Simulation summary

Q: What does r2SCAN+rVV10 give for the reaction MoO2Cl2 → MoO2Cl* + Cl* at a full inhibitor layer of trimethoxy(phenyl)silane (bound by SiPh(OMe)3 → SiC8H11O2* + CH3O*; 1.1 per nm²), less one molecule per cell, on pristine (100) surface of TiN (slab cell with a surface area of 1.78 nm²)?
A: The dTS(Mo–Cl), reacting atoms is 3.91 Å and the dTS(Cl–Ti), reacting atoms is 2.76 Å.

Task: estimate the r2SCAN+rVV10 result for a rearranged form of amorphous Al2O3 with OH, after replacing 1.8 OH per nm² by F (1.11 nm² cell) (remark: one patch of a glass that a learned potential made).
Answer: vacuum level shift relative to the unmodified surface, referenced to the electrostatic potential deep in the slab 0.51 eV

Task: estimate the binary-encounter-Bethe (BEB) theory on Hartree-Fock orbitals with an ωB97M-V threshold result for gaseous MoCp2Cl (name: chlorobis(cyclopentadienyl)molybdenum) (remark: not checked against measurements; its ionization threshold is unsure; Hartree-Fock's electronic state may differ from DFT's).
Answer: total electron-impact ionization cross section at 8 eV 0.249 Å², total electron-impact ionization cross section at 10 eV 1.01 Å², total electron-impact ionization cross section at 12 eV 2.77 Å², total electron-impact ionization cross section at 15 eV 6.03 Å², total electron-impact ionization cross section at 20 eV 12.2 Å² and total electron-impact ionization cross section at 30 eV 21.1 Å²

Task: estimate the r2SCAN-D4//ωB97X-D3(BJ) result for the gas-phase dissociative ionization e⁻ + RuMeCl2 → RuMeCl⁺ + Cl + 2 e⁻ (remark: not checked against measurements).
Answer: thermochemical threshold at 0 K 11.87 eV

Task: estimate the rev-vdW-DF2 result for the reaction CHCHCCHCHCHC* → CCHCHCHC* + C2H2* on Rh(111) (remark: this method missed its lab check).
Answer: activation energy from the adsorbed reactant 1.11 eV

Task: estimate the PBEsol + Landauer transport result for the bcc Mo Σ9 (221)[1-10] symmetrical tilt grain boundary containing P (on Mo sites, solute coverage 3.36 atoms/nm²) (remark: the same calculation in r2SCAN missed its lab check on pure metals' clean boundaries; may not be converged).
Answer: additional specific resistance due to the solute 0.147 fΩ m², area-normalized resistance 0.993 fΩ m², electron reflection coefficient R (mean) 55.1 % and G/A (Landauer) 0.5553 ×10¹⁵ S/m²

Task: estimate the r2SCAN+rVV10 result for layered hexagonal phase of Al₀.₆₇Sc₀.₃₃N with a lanthanum cation fraction of 16.7%, constrained to stay flat (wz (0001) in-plane lattice, ε∥ = +1%, 1 SQS, Al₂₄Sc₁₆La₈N₄₈) (remark: not checked against measurements).
Answer: total energy relative to the wurtzite-structure film 213.1 meV per formula unit

Task: estimate the rev-vdW-DF2 result for CH₃C(O)CHC(CH₂)O* → CH₂C(O)CHC(CH₂)O* + H* on Pt(111) (remark: this method missed its lab check).
Answer: activation energy from the adsorbed reactant 0.82 eV

Task: estimate the scalar-relativistic ωB97M-V result for an isolated system of one neutral neon atom and one neutral bismuth atom (lowest-energy state found, with respect to the isolated atoms) (remark: not checked against measurements; lacks spin-orbit coupling, which matters here).
Answer: interaction energy at a separation of 1.5 Å 13.23 eV, interaction energy at a separation of 1.6 Å 9.054 eV, interaction energy at a separation of 1.8 Å 4.574 eV, interaction energy at a separation of 2 Å 2.648 eV, interaction energy at a separation of 2.2 Å 1.535 eV and interaction energy at a separation of 2.4 Å 0.826 eV

Q: What does rev-vdW-DF2 give for O ingress at the Si-terminated (111) face of TiSi₂ (C54) (axes a < b < c, the most weakly bound atom of an adsorbed layer of 10.3 O atoms/nm² (7 per cell), with the others left on the surface, from its most stable site up to 2.15 Å deep to that 2.15 to 4.3 Å deep) (remark: not checked against measurements; the clean surface is partly reconstructed; metastable, as a structure with another adatom moved lies lower)?
A: The overall barrier height excluding zero-point energy is 1.88 eV.

Task: estimate the DD-RSH-CAM result for Ru_Pb in tetragonal PbTiO₃ (P4mm, tetragonal) (remark: less sure for a partly filled d or f shell).
Answer: transition level ε(4+/1+) measured from the VBM 0.63 eV, transition level ε(4+/1+) measured down from the CBM 3.25 eV, transition level ε(1+/0) measured from the VBM 1.85 eV, transition level ε(1+/0) measured down from the CBM 2.03 eV, transition level ε(0/1-) measured from the VBM 2.46 eV and transition level ε(0/1-) measured down from the CBM 1.42 eV

Task: estimate the transition-state theory on r2SCAN+rVV10 result for triisobutylaluminium adsorbed on bare W(110) surface (slab cell with a surface area of 1.48 nm²).
Answer: Arrhenius parameter Ea of molecular desorption at 250 °C 3.16 eV, log10 of the attempt frequency for molecular desorption in s⁻¹ at 250 °C 21.2, log10(k_des/s⁻¹) for molecular desorption at 150 °C -16.5, log10(k_des/s⁻¹) for molecular desorption at 250 °C -9.2, log10(k_des/s⁻¹) for molecular desorption at 350 °C -4.4 and log10(k_des/s⁻¹) for molecular desorption at 450 °C -0.9

Task: estimate the harmonic transition-state theory on rev-vdW-DF2 result for the reaction Al(CH₃)₂* + CuCl* → Al(CH₃)₂Cl* + Cu* on the Al-terminated θ-CuAl₂(001) surface (remark: this method missed its lab check on barriers; the surface itself rearranges; the saddle is only one stage's, and another may be higher; DFT didn't follow the whole path).
Answer: log10 of the reverse rate constant in s⁻¹ at 300 °C, per site at unit coverages 9.8

Task: estimate the HSE06 + Boltzmann transport with a constant relaxation time result for orthorhombic Y₃Cu₄Ge₄ (Immm, orthorhombic) (structure optimized with r2SCAN, axes chosen so that c > b > a) (remark: the same calculation in r2SCAN missed its lab check on Hall coefficients for a constant mean free path; so anisotropic that a polycrystal's value can lie far from the mean).
Answer: ordinary RH (B ∥ a, B → 0, 295 K) 6.01 ×10⁻¹⁰ m³/C, weak-field ordinary Hall coefficient at 295 K with the magnetic field along the b axis 2.13 ×10⁻¹⁰ m³/C, low-field ordinary Hall coefficient RH at 295 K for B ∥ c 9.36 ×10⁻¹⁰ m³/C and ordinary ⟨RH⟩ (295 K, B → 0, orientation average) 5.83 ×10⁻¹⁰ m³/C

Task: estimate the ωB97M-V//ωB97X-D3(BJ) result for the gas-phase ion-pair formation e⁻ + SiCl3(StBu) → SiCl2(StBu)⁺ + Cl⁻ + e⁻ (remark: not checked against measurements).
Answer: thermochemical threshold at 0 K 7.85 eV

Q: What does r2SCAN + T-matrix and Boltzmann transport give for Co on Ga's site in zinc-blende GaAs (F-43m) (charge -1, 3 unpaired electrons, no free-carrier scattering) (remark: this method missed its lab check on dopants that give free carriers; the defect's scattering is probably a little low; leaves out scattering by the defect's spin or reorientation; the change in the bonds probably reaches beyond the atoms calculated)?
A: The defect concentration giving ΔκL/κL,0 = −10% at room temperature is 9e+19 per cm³.

Q: What does harmonic transition-state theory on optB88-vdW//rev-vdW-DF2 give for the reaction SiH2CH2CHCH2* → SiHCH2CHCH2* + H* on Ni-terminated δ-Ni2Si(100) (axes b < a < c) (remark: the same calculation in rev-vdW-DF2 missed its lab check on barriers)?
A: The lg(k_fwd/s⁻¹) at 200 °C is 9.2, the lg(k_fwd/s⁻¹) at 300 °C is 10.1, the lg(k_fwd/s⁻¹) at 400 °C is 10.6 and the log10 of the reverse rate constant in s⁻¹ at 300 °C, per site at unit coverages is 13.1.

Task: estimate the PBE0-D3(BJ)/SMD//B3LYP-D4 with 12 explicit outer waters result for the aqueous equilibrium [CuF3(H2O)3]⁻ + F⁻ ⇌ [CuF4(H2O)]²⁻ + 2 H2O (remark: the same calculation in ωB97M-V/SMD missed its lab check; the method's mean absolute error on like measurements is 2.2 log units).
Answer: binding constant expressed as log10 K at 25 °C -1.0

Task: estimate the GGA-PBEsol result for the band of the symmetric N-H stretch of weakly hydrogen-bonded NH2 bonded to Si (2 modes per cell) at the reacting site after the step Mo(CO)6 → Mo(CO)5* + CO on β-Si₃N₄(0001) covered with NH₂ (6.0 nm⁻²) and NH (6.0 nm⁻²) (A_cell = 1.5 nm²) (remark: not checked against measurements; the product may have lower forms).
Answer: per-cell infrared absorption intensity for light polarized normal to the surface 1.2 km/mol

Q: What does r²SCAN give for Ti impurity at a Σ19 [1-10](331) symmetric tilt GB in fcc Cu (Cu-site substitution, d = 3.3 Å from the GB plane, GB area per solute 1.11 nm²) (remark: this method missed its lab check)?
A: The segregation energy relative to a substitutional site in bulk Cu (negative = favorable segregation) is -0.04 eV.

Task: estimate the r2SCAN+rVV10 result for tetragonal (P42/nmc) Hf0.5Zr0.5O2 with Si on 6.25% of the cation sites (clamped to the polar phase's (111) plane at +2% biaxial strain, in its own lowest orientation, one quasi-random Hf15Zr15Si2O64 cell) (remark: the tetragonal cell is distorted, and is tetragonal only on average).
Answer: O effective coordination number 3.0 and mean bond length around O 2.071 Å

Task: estimate the transition-state theory on HSE06-D3(BJ)//r2SCAN+rVV10 result for the reaction H* + H* → H2(g) (recombinative desorption) at neighbouring atoms of two dimers in one row (Si-H and Si-H) on otherwise bare Si(001)-(2×1) (lateral cell area of 2.36 nm²) (remark: r2SCAN+rVV10 missed its lab check on barriers; a bare dimer is flat rather than buckled in some state; the reference surface relaxed to a lower form).
Answer: log10[k(400 °C)/s⁻¹] -2.3, log10[k(600 °C)/s⁻¹] 1.4, log10[k(800 °C)/s⁻¹] 3.8 and log10[k(1000 °C)/s⁻¹] 5.4

Task: estimate the ωB97M-V//ωB97X-D3(BJ) result for the gas-phase reaction C6H5NH2 + cyclo[OSiH2OSiH2] → C6H5NHSiH2OSiH2OH (second reactant: a molecular model of a siloxane ring of two Si; surface modeled: silica) (remark: not checked against measurements).
Answer: 298 K reaction enthalpy -96.2 kJ/mol, molar Gibbs energy change on reaction at 100 °C and a pressure of 1 bar -41.6 kJ/mol, molar Gibbs energy change on reaction at 200 °C and a pressure of 1 bar -25.7 kJ/mol, molar Gibbs energy change on reaction at 300 °C and a pressure of 1 bar -9.9 kJ/mol and molar Gibbs energy change on reaction at 400 °C and a pressure of 1 bar 5.8 kJ/mol

Q: What does HSE06 on r2SCAN+rVV10 geometries give for rock salt AlN with Yb on 4.17% of the cation sites (stress-free, one quasi-random Al46Yb2N48 cell) (remark: not checked against measurements; 4f levels left out)?
A: The ΔEv relative to wurtzite (anion alignment) is 0.95 eV and the conduction band minimum relative to that of the wurtzite phase, anion-aligned is 0.87 eV.

Q: What does r2SCAN-D4//rev-vdW-DF2 give for solid Ir(hfac)(C2H4)2 (molecular crystal, space group Pnma, 4 formula units per primitive cell, hypothetical packing copied from the Rh analogue) (remark: the same calculation in rev-vdW-DF2 missed its lab check on differences between like compounds)?
A: The static energy of sublimation ΔE_sub, phonons and molecular vibrations excluded is 92.2 kJ/mol, the latent heat of sublimation at 298 K, estimated by subtracting 2RT from the static energy is 87.2 kJ/mol and the van der Waals (D4) contribution to the static-lattice sublimation energy is 56.9 kJ/mol.

Task: estimate the r2SCAN ΔSCF on r2SCAN+rVV10 geometries result for a C atom (in CHO; bonded to H and O, and to Ir of the surface) of reacted HCHO (split into CHO (on Ir) and H (on Ir)) on pristine Ir(111) (at a coverage of 0.98/nm²) (remark: other products may be lower).
Answer: C 1s core-level binding energy (CLBE, Fermi-level reference, aligned to one measured peak) 285.19 eV

Task: estimate the rev-vdW-DF2 on r2SCAN+rVV10 geometries result for single Pt adatom on a free-standing pristine 1T-ZrS₂ monolayer (remark: the same calculation in r2SCAN+rVV10 missed its lab check; may not be converged).
Answer: ETS − E_free atom for penetration through the sheet -2.87 eV

Task: estimate the rev-vdW-DF2 result for the dissociation of adsorbed Ta(CH₃)₃Cl₂ into adsorbed Ta(CH₃)₂Cl₂ and CH₃ on the Al-terminated Al₃Ta(110) surface (remark: DFT didn't follow the whole path).
Answer: breaking Ta-C bond distance at the TS 2.34 Å, rigid-slab imaginary frequency at the first-order saddle point, given as a positive number 44 cm^-1, total net Bader charge of the adsorbed species in the TS geometry -0.98 e and ZPE correction to the forward barrier 0.01 eV

Q: What does harmonic transition-state theory on optB88-vdW//rev-vdW-DF2 give for the reaction cymene* + O* → cyclo[C(CH(CH3)2)CHCHC(CH2)CHCH]* + OH* on Ru(0001) (cymene: p-cymene) (remark: the same calculation in rev-vdW-DF2 missed its lab check on barriers)?
A: The base-10 logarithm of the per-site forward rate constant in s⁻¹ at 200 °C and unit coverages is 0.5, the base-10 logarithm of the per-site forward rate constant in s⁻¹ at 300 °C and unit coverages is 2.7, the base-10 logarithm of the per-site forward rate constant in s⁻¹ at 400 °C and unit coverages is 4.3 and the log10 of the reverse rate constant in s⁻¹ at 300 °C, per site at unit coverages is 4.0.

Q: What does LAK on r2SCAN geometries give for a Zn atom (bonded to 4 O at 1.89 to 2.03 Å) in underdense amorphous InGaZnO₄ of density 5.53 g/cm³ (non-defective cell, melt-quench realization 8) (remark: such values missed their lab check; a learned potential made the glass; the sign means little, as η is near 1)?
A: The ⁶⁷Zn NQCC (C_Q) is 17.0 MHz.

Task: estimate the rev-vdW-DF2 on r2SCAN+rVV10 geometries result for the reaction Si-O + HCl → Si-Cl + H-O of one molecule with one Si-O bond in Si₂₇C₁₈O₄₅H₅₄ model of organosilicate glass (SiCOH) with a methyl-to-silicon ratio of 2:3 (one representative site, d(Si–O) = 1.62 Å, ∠Si–O–Si = 145°, attacked Si bound to 4 O, leaving O to 2 Si) (remark: the same calculation in r2SCAN+rVV10 missed its lab check on reaction energies; the glass is a bond-switching model).
Answer: net reaction energy E_rxn (reference: molecule in vacuum and empty glass matrix, negative values favorable) 0.54 eV

Task: estimate the scalar-relativistic r2SCAN result for an isolated system of one neutral silicon atom and one neutral tantalum atom (most stable electronic state found, plus sign indicates excess positive charge on the Ta side).
Answer: μ(R = 0.25 Å) 2.36 D, μ(R = 0.3 Å) 1.49 D, μ(R = 0.35 Å) 0.82 D, μ(R = 0.4 Å) 3.23 D, μ(R = 0.45 Å) 1.75 D and μ(R = 0.5 Å) 3.04 D